At the r2SCAN+rVV10 level, GaIrSe3 [P-3m1, #164] shows a D_calc of 7.51 g/cm³, a signed distance to the hull of all other phases (positive above) of 47 meV per atom, a cohesive energy of 4.24 eV per atom and a total DOS at the Fermi energy of 0.11 per eV per atom.

At the r2SCAN+U level, TlCrV3O8 [Cm] shows a calculated VBM–CBM gap of 0.8 eV.

At the DFT (r2SCAN) level, LuPd2Ag2 [C2/m, #12] shows a D_calc of 11.41 g/cm³, a signed distance to the hull of all other phases (positive above) of 115 meV per atom, a cohesive energy of 4.14 eV per atom and a total DOS at the Fermi energy of 0.40 per eV per atom.

At the DFT (r2SCAN) level, the (112) surface of Y2BiSe4 [Imma, #74] shows an E_surf of 0.3 J/m2.

At the hybrid DFT (HSE06) level, Ba2CdAsP [Cmc21] shows a calculated VBM–CBM gap of 1.1 eV.

According to r2SCAN+rVV10, NdTh4As5 [I4/m, #87] (remark: 4f moments left out) has a net magnetic moment μ of 0.0 Bohr magnetons per atom.

At the r2SCAN+U, with HSE06's ε∞ level, Na3CaFe2(PO4)3 [P-1, #2] shows a highest Γ-point phonon frequency including LO–TO splitting of 1166 cm-1 and a polar coupling factor 1/ε(∞) − 1/ε(0) of 0.288.

At the DFT (r2SCAN) level, Cu5Te4 [Pmm2, #25] (wavelength: 633, thickness: 10) shows a colour coordinate a* of 30, a b* of -9, a chroma C* of 31, a solar absorptivity of a planar surface of 50 %, a visible light transmittance of a film 10 nm thick of 76 % and a photon-energy span of the hyperbolic band of 0.03 eV.